Simulation summary

MnRu5Ga4 in P4/mmm by PET-OMat-S (machine-learned potential) -> bulk modulus 193 GPa
Cd2SnPbAs2Sb2 in C2 by revTPSS -> density of states within about 0.4 eV of the Fermi level 0.145 states/eV per atom